| Compound | Functional | Isotropic shear modulus [GPa] | Isotropic Young's modulus [GPa] | Isotropic Poisson's ratio | Elastic constant C11 [GPa] | Elastic constant C12 [GPa] | Elastic constant C13 [GPa] | measured |
|---|---|---|---|---|---|---|---|---|
| powellite (calcium molybdate) | DFT-r2SCAN | 40.8 | 105 | 0.292 | 152 | 65.2 | 50.1 | shear modulus 39.84 GPa (293 K, Hill average from single-crystal elastic constants), Young's modulus 103 GPa, Poisson's ratio 0.291 (293 K, Hill average from single-crystal elastic constants), C11 144 GPa (powellite, single crystal, 298 K), C12 64.8 GPa (single crystal, 293 K), C13 44.6 GPa (single crystal) |
| eitelite Na2Mg(CO3)2 | r2SCAN+rVV10 | 43.1 | 110 | 0.274 | 193 | 51.8 | 38.8 | - |